Task: estimate the PET-MAD-S 1.6 (machine-learned potential) result for Ba4ZnBi5 [C2/m] (remark: doubtful: the cell and its end members may not have kept one structure).
Answer: alloy formation enthalpy from the Immm parent compounds Ba2Zn3 and Ba2Bi3 -47.70 meV atom⁻¹